{"compound": "monoclinic Ba₂BiSb₃Se₈", "space_group": "#8", "method": "r2SCAN+D3(BJ)", "mean distance from the Se site to its first shell of neighbours [Å]": 2.754}